Calculations on the Pd impurity on the (110) surface of Mo in Im-3m (referenced to substitutional Pd on a mid-terrace Mo site in the topmost layer, unreconstructed stepped (5 4 -1) with 11.5 Å terraces and step edges parallel to [1-11], one Pd every 8.1 Å along the step direction) with RPBE on rescaled PBEsol geometries (remark: not checked against measurements) yield a site energy for substitution of a step-edge Mo atom of -0.32 eV, a site energy for substitution of a top-layer Mo atom at the foot of the step of 0.63 eV, a site energy of the solute adsorbed at the step, with a bulk reservoir for the extra molybdenum atom of -0.38 eV and a site energy as a terrace adatom (extra Mo atom referenced to the bulk) of -0.12 eV.
With HSE06 on r2SCAN geometries (VASP), we obtain for Li interstitial at the (111) CTB in Si in Fd-3m (net charge +1, measured from its minimum-energy position in the bulk) (remark: not checked against measurements) an E_site at d = 0.0 Å from the fault center (next to 6 Si) of -0.118 eV.
Calculations on Li interstitial at the (111) intrinsic stacking fault in AlP in F-43m (charge q = +1, vs. its ground-state bulk site on the polar fault's lower-energy side) with HSE06 on r2SCAN geometries (VASP) (remark: not checked against measurements; uncertain by about 0.005 eV from the potential step across the fault) yield a relative energy of the site coordinated by 3 P and 3 Al atoms, 1.7 Å from the fault centre towards the cation-terminated face of 0.096 eV and an E_site (5.1 Å from the fault midplane toward the cation face, neighbors: 4 P) of 0.000 eV.